First-principles data

Crystal & Case & Method & Remark & log10 of net reaction events per site per second at 250 °C, disregarding competing reactions & log10 of net reaction events per site per second at 400 °C, disregarding competing reactions & log10 of net reaction events per site per second at 550 °C, disregarding competing reactions \\
\hline
amorphous SiO$_2$ with 4.1 OH/nm² & reaction O-[C3H9Si]* + MoOF4 → O-MoOF3* + [C3H9Si]F at a full inhibitor layer of (dimethylamino)trimethylsilane (bound by SiMe3(NMe2) + H* → SiC3H9* + C2H7N; 2.8 per nm²), less one molecule per cell,, 1.45 nm² cell, gas at 10 Pa & transition-state theory on HSE06-D3(BJ)//r2SCAN+rVV10 & not checked against measurements; one patch of a glass that a learned potential made; the slab has a lower form; with estimated vibrations & -10.3 & -8.0 & -6.5 \\